With DFT-PBEsol, we obtain for Sr2CdZnO2Se2 (P3m1) a heat of formation of -1.75 eV atom⁻¹.